Formula; Space group; Case; Functional; Remark; Result
orthorhombic CoGeMo(001) slab; Pnma; 13.9 Å film; DFT-r2SCAN; -; density of states N(E) averaged over approximately EF ± 0.2 eV 0.832 states/eV per atom
tetragonal NbScSi(100) slab; I4/mmm; 3.8 Å film; HISS; doubtful; density of states N(E) averaged over approximately EF ± 0.2 eV 0.972 states/eV per atom
V2CSn MAX phase; P63/mmc; (11-20) surface, 4.6 Å film; DFT-r2SCAN; -; density of states N(E) averaged over approximately EF ± 0.2 eV 0.816 states/eV per atom
Fe2ZnAl; I-4m2; (100) surface, 7.2 Å film; DFT (LDA); -; "density of states N(E) averaged over approximately EF ± 0.2 eV 0.875 states/eV per atom; spin polarisation near the Fermi level -46.79 %; max. atomic spin moment ms 2.425 Bohr magnetons"
Te2Y; -; film with its surfaces parallel to the (100) planes, about 11 Å thick; DFT-HSE06; doubtful; density of states N(E) averaged over approximately EF ± 0.2 eV 0.297 states/eV per atom
MgLa3Al2; P4/mmm; (110) surface, 5.3 Å film; WC; -; density of states N(E) averaged over approximately EF ± 0.2 eV 1.107 states/eV per atom
orthorhombic Au2Zn3(100) slab; Fdd2; 4.6 Å film; DFT-r2SCAN; -; density of states N(E) averaged over approximately EF ± 0.2 eV 0.359 states/eV per atom
tetragonal Ag2CuMg(100) slab; I-4m2; 7.9 Å film; v2-sregTM; -; density of states N(E) averaged over approximately EF ± 0.2 eV 0.319 states/eV per atom
cubic AlCoIrMg; F-43m; -; r2SCAN+SOC; -; density of states N(E) averaged over approximately EF ± 0.2 eV 0.373 states/eV per atom
Ti6CoCu5; Cmm2; (010) surface, 12.9 Å film; DFT (LDA); -; density of states N(E) averaged over approximately EF ± 0.2 eV 0.724 states/eV per atom
tetragonal Nb2Ni; I4/mcm; -; r2SCAN+rVV10; -; density of states N(E) averaged over approximately EF ± 0.2 eV 1.088 states/eV per atom
orthorhombic AlBaPd2(100) slab; Pmmn; 6.5 Å film; MS-PBEl; -; density of states N(E) averaged over approximately EF ± 0.2 eV 0.480 states/eV per atom
tetragonal Ag2CaGaS4(100) slab; I-42m; 10.2 Å film; HISS; -; density of states N(E) averaged over approximately EF ± 0.2 eV 0.359 states/eV per atom
tetragonal GeMgMn(100) slab; P4/nmm; 7.7 Å film; DFT-PBEsol; -; "density of states N(E) averaged over approximately EF ± 0.2 eV 0.673 states/eV per atom; spin polarisation near the Fermi level -4.09 %; max. atomic spin moment ms 2.717 Bohr magnetons"
monoclinic HfSe2Te2Ti; Cm; atomically thin sheet, 2 layers; r2SCAN+D3(BJ); -; density of states N(E) averaged over approximately EF ± 0.2 eV 0.211 states/eV per atom
Co5Ag3; Imm2; -; optPBE-vdW; -; "density of states N(E) averaged over approximately EF ± 0.2 eV 1.050 states/eV per atom; spin polarisation near the Fermi level -68.83 %; max. atomic spin moment ms 1.682 Bohr magnetons"
hexagonal Ge2Mn3SiZr3(10-10) slab; P-62m; 11.3 Å film; DFT-HSE06; -; "density of states N(E) averaged over approximately EF ± 0.2 eV 0.280 states/eV per atom; spin polarisation near the Fermi level -24.92 %; max. atomic spin moment ms 3.816 Bohr magnetons"
ZrSeTe; P63mc; sheet, 1 layer; optB86b-vdW; -; density of states N(E) averaged over approximately EF ± 0.2 eV 0.253 states/eV per atom
rhombohedral CN3Ti3V(11-20) slab; R3m; 4.4 Å film; DFT-r2SCAN; -; density of states N(E) averaged over approximately EF ± 0.2 eV 0.510 states/eV per atom
tetragonal As2CuYb(100) slab; P4/nmm; 5.8 Å film; DFT-r2SCAN; doubtful; density of states N(E) averaged over approximately EF ± 0.2 eV 1.672 states/eV per atom
orthorhombic CuV9(010) slab; Cmmm; 4.0 Å film; DFT-HSE06; -; density of states N(E) averaged over approximately EF ± 0.2 eV 0.983 states/eV per atom
monoclinic Co2Sc3Si4(010) slab; C2/m; 5.8 Å film; DFT-HSE06; -; density of states N(E) averaged over approximately EF ± 0.2 eV 0.447 states/eV per atom
Mo4Zr; -; film with its surfaces parallel to the (100) planes, about 7 Å thick ({210} on the underlying cubic axes), with Nb for the outermost Mo; DFT-HSE06; doubtful; density of states N(E) averaged over approximately EF ± 0.2 eV 0.707 states/eV per atom
orthorhombic PW(010) slab; -; 9.7 Å film; rMS-RPBEl; -; density of states N(E) averaged over approximately EF ± 0.2 eV 0.552 states/eV per atom